DFT results

Q: What does DFT-r2SCAN give for the Sc5Se7(001) surface [C2/m] (terminated by Se over Sc)?
A: The work function Φ is 3.87 eV.

Q: What does DFT-HSE06 give for the beta-cobalt sulfate(110) surface (terminated by O over O, from the bulk band edges)?
A: The ionization potential is 8.86 eV.

Task: estimate the DFT-r2SCAN result for Rh at infinite dilution in D022 titanium trialuminide (remark: it replaces Ti).
Answer: solution energy E_sol at solute saturation 0.91 eV and change in volume on solute incorporation -5.2 Å³ per solute atom

Task: estimate the DFT-HSE06 result for an O vacancy (V_O) in F2Mg2O3Se [Pnma] (4c position, (x, y, z) = (0.16, 0.25, 0.1)).
Answer: double donor level (+/2+) above E_v 1.87 eV, double donor level (+/2+) below E_c 4.93 eV, donor level (0/+) above E_v 2.62 eV and donor level (0/+) below E_c 4.19 eV

Task: estimate the DFT-r2SCAN result for Cu at infinite dilution in vasilite (Pd16S7) (remark: it replaces Pd).
Answer: solution energy E_sol at solute saturation 0.05 eV and change in volume on solute incorporation -2.3 Å³ per solute atom

Q: What does DD-RSH-CAM give for the Pt self-interstitial (Pt_i) in Li2PtH6 (lithium hexahydridoplatinate(IV)) [Fm-3m] (remark: further charges may be stable)?
A: The donor level (0/+) above E_v is 3.17 eV, the donor level (0/+) below E_c is 1.74 eV, the acceptor level (-/0) above E_v is 4.49 eV, the acceptor level (-/0) below E_c is 0.42 eV, the double acceptor level (2-/-) above E_v is 4.51 eV and the double acceptor level (2-/-) below E_c is 0.40 eV.

Q: What does DFT-HSE06 give for P on Si's site in Cu2MgSiTe4 [I-42m]?
A: The donor level (0/+) above E_v is 0.67 eV, the donor level (0/+) below E_c is 0.90 eV, the acceptor level (-/0) above E_v is 1.12 eV and the acceptor level (-/0) below E_c is 0.44 eV.

Q: What does DFT-r2SCAN give for the O5Sc2Ti(100) surface [Cmc2_1] (terminated by O5Sc2Ti over O5Sc2Ti, from the bulk band edges)?
A: The electron affinity is 2.76 eV.

Q: What does DD-RSH-CAM give for a N-for-O substitution (N_O) in Ba4Nb2O12Te [R3m] (on the 9b lattice site at 0.17, 0.83, 0.33)?
A: The acceptor level (-/0) above E_v is 2.54 eV and the acceptor level (-/0) below E_c is 3.12 eV.

Q: What does DFT-r2SCAN give for the SrZn2(110) surface [Imma] (terminated by a half layer of Sr over Zn)?
A: The work function Φ is 2.85 eV.

Task: estimate the DFT-r2SCAN result for Ag at infinite dilution in CaIr3Si7 [R-3c] (remark: it replaces Ir; with a chemical potential of -2.0 eV for the replaced atom).
Answer: ΔH_sol (elemental solute reference) 0.86 eV

Task: estimate the r²SCAN+rVV10 with HSE06 band edges result for a B-for-Si substitution (B_Si) in pyrophyllite dehydroxylate (Al2O11Si4) (most favourable growth environment for this defect, position 2i, (x, y, z) = (0.23, 0.51, 0.7)) (remark: further charges may be stable).
Answer: formation energy with the Fermi level at midgap 0.20 eV

Task: estimate the DFT-HSE06 result for As vacancy in Hg2(AsO4)F [C2/c].
Answer: double donor level (+/2+) above E_v 1.39 eV, double donor level (+/2+) below E_c 0.81 eV, donor level (0/+) above E_v 1.64 eV, donor level (0/+) below E_c 0.57 eV, acceptor level (-/0) above E_v 1.97 eV and acceptor level (-/0) below E_c 0.24 eV

Task: estimate the r²SCAN with HSE06 band edges result for a Na-for-Cs substitution (Na_Cs) in Cs2I4O11 [P2_1/c] (position 4e, fractional coordinates 0.12, 0.25, 0.06, with the crystal's decomposition phases as atomic reservoirs).
Answer: formation energy with the Fermi level at midgap 0.82 eV

Q: What does r²SCAN with HSE06 band edges give for a Ga vacancy (V_Ga) in Ga2P4Sr3 [C2/c] (at the chemical potential limit most favorable to the defect)?
A: The formation energy (charge +3, Fermi level at VBM) is 0.96 eV, the formation energy (charge +2, Fermi level at VBM) is 1.40 eV, the formation energy (charge +1, Fermi level at VBM) is 1.36 eV, the formation energy (charge 0, Fermi level at VBM) is 2.29 eV, the formation energy (charge -1, Fermi level at VBM) is 3.05 eV and the formation energy (charge -2, Fermi level at VBM) is 3.86 eV.

Q: What does DFT-r2SCAN give for the (100) surface of Ag2O3 (silver(III) oxide) [Fdd2] (terminated by a half layer of O over O and Ag)?
A: The mean surface energy γ is 1.15 J/m^2 and the average isotropic surface stress (positive = tensile) is 0.4 N/m.

Task: estimate the DFT-HSE06 result for the (10-2) surface of Rb2LiLa(BO3)2 [P21/c] (ending in Li over O, from the bulk band edges).
Answer: electron affinity -0.21 eV

Task: estimate the r²SCAN with HSE06 band edges result for a F-for-O substitution (F_O) in LiTaO3 (lithium tantalate) [Pnma] (Wyckoff position 4c at (0.39, 0.25, 0.69), growth conditions giving the defect its lowest formation energy) (remark: further charges may be stable).
Answer: formation energy (charge +1, Fermi level at VBM) -2.97 eV and formation energy (charge 0, Fermi level at VBM) 1.04 eV

Task: estimate the DFT-r2SCAN result for the Ga2InN3(310) surface [Cmc2_1] (terminated by InGa2N2 over N).
Answer: surface relaxation Δz of the outer Ga atoms (relative to the slab center, outward positive) -0.32 Å, surface relaxation Δz of the outer In atoms (relative to the slab center, outward positive) -0.12 Å and surface relaxation Δz of the outer N atoms (relative to the slab center, outward positive) -0.01 Å

Task: estimate the DFT-r2SCAN result for Al at infinite dilution in alpha-diniobium carbide [Pnma] (remark: it replaces Nb; with a chemical potential of -0.29 eV for the replaced atom).
Answer: ΔH_sol (elemental solute reference) 1.25 eV

Task: estimate the DFT-HSE06 result for the GeP4SnZn2(101) surface [I-4] (terminated by a half layer of P over Zn, P and Ge, from the bulk band edges).
Answer: ionization potential 5.30 eV

Task: estimate the DFT-HSE06 result for the complex formed by the Cu interstitial and a C-for-Si substitution (Cu_i–C_Si) in alpha-quartz silica [P3_221] (remark: C_Si–Cu_i can rearrange into a lower defect).
Answer: total magnetic moment in charge state +2 1 Bohr magnetons, total magnetic moment in charge state +1 0 Bohr magnetons and total magnetic moment in charge state 0 1 Bohr magnetons

Task: estimate the DFT-r2SCAN result for the B2 RhY(100) surface (terminated by a half layer of Rh over Y).
Answer: γ_surf 1.67 J/m^2

Q: What does DFT-r2SCAN give for the CuPd3Zr2(100) surface [P4mm] (terminated by ZrPdCu over ZrPd2 and, on the other side, terminated by ZrPd2 over ZrPdCu)?
A: The mean surface energy γ is 2.15 J/m^2 and the average isotropic surface stress (positive = tensile) is 1.1 N/m.